formula & space group & case & theory & result \\
\hline
AlAs3GaIn & Pm & neutral aluminum-on-gallium antisite (site 1 of 2), relative to the pure elements, supercell of 24 atoms & DFT (PBEsol) & formation energy -0.26 eV \\
(11-20)-oriented AlAsGaSb surface & P3m1 & 6.3 Å thick & PBE+D3(BJ) & calculated smallest direct gap 0.991 eV \\